Calculated properties

[PBEsol] orthorhombic Hf2TiSnO8 (Immm, #71), uniaxial strain ε = +0.75% along [010]: V/N = 11.9 Å³ per atom
[rVV10] orthorhombic GaB3N2Sb2 (Pmm2, #25): DOS near E_F (about ±0.2 eV) = 0.117 states/eV per atom
[PBE+D3(BJ)] hexagonal VMoSe4 (P-6m2, #187): net magnetization = 0.14 μ_B/atom
[LAK] tetragonal scandium aluminate (I4/mcm, #140): theoretical VBM–CBM gap = 3.31 eV
[mBJ] cubic zirconium tetraiodide (P-43m, #215), -1% biaxial strain parallel to (001) (remark: doubtful): hole effective mass (harmonic mean over directions) = 1.430 m₀
[PBE] orthorhombic CaMn2Ga3 (Cmcm, #63): E_form = -0.20 eV per atom
[PBEsol] orthorhombic SrPbZr2O6 (Pmm2, #25), at 2.5 GPa (remark: doubtful): hole effective mass (harmonic mean over directions) = 1.814 m₀
[PBE] orthorhombic Ga2S2Se (Imm2, #44), +1.2% biaxial strain parallel to (100): E(ε) − E(0) = 0.916 meV atom⁻¹, average in-plane stress (tensile positive) = 0.731 GPa
[r²SCAN+rVV10] orthorhombic AgAu2Sn (Pmm2, #25), uniaxial strain ε = +1.2% along [010]: DOS near E_F (about ±0.2 eV) = 0.278 states/eV per atom
[PBEsol] orthorhombic Pb3ZrTi2O9 (Cmmm, #65), at 8 GPa: hole effective mass (harmonic mean over directions) = 0.428 m₀
[MACE-MPA-0 (machine-learned potential)] rhombohedral Mg4MnO5 (R-3m, #166), uniaxial strain ε = +0.8% along [0001]: V/N = 10.2 Å³ per atom
[LDA] monoclinic PtSTe (Cm, #8), ordering with Pm symmetry, 50% of pairs unlike (remark: doubtful: it includes the strain energy of another functional's geometry): energy relative to the P21/m ordering = -16.88 meV atom⁻¹
[PBEsol] TiPd2Zn (P4/mmm), +1% biaxial strain in the (001) plane: DOS near E_F (about ±0.2 eV) = 0.856 states/eV per atom, mean carrier speed at the Fermi energy = 2.921 10⁵ m/s, E(ε) − E(0) = 1.666 meV atom⁻¹, average in-plane stress (tensile positive) = 2.509 GPa
[HSE06@PBE] hexagonal ordered Sn0.5Si0.5C (P63mc, #186), uniaxial strain ε = +1.5% along [11-20]: theoretical direct gap E_g,dir = 3.321 eV
[PBEsol] tetragonal Mn3Co3Sn2 (P4mm, #99), uniaxial strain ε = +0.75% along [100] (remark: not the ground state): theoretical VBM–CBM gap = 0.00 eV
[SevenNet-l3i5 (machine-learned potential)] trigonal In3P2As (P3m1, #156) (remark: without LO-TO splitting): highest Γ-point phonon frequency = 327 cm-1